Simulation summary

Task: estimate the DFT (r2SCAN) result for Sb impurity at the bcc Mo Σ7 (321)[1̄11] symmetric tilt GB (Mo substitutional site, 1.8 Å off the boundary plane, 1 solute/0.93 nm²) (remark: this method missed its lab check).
Answer: E_seg relative to a substitutional site in bulk Mo (negative if bound) -0.54 eV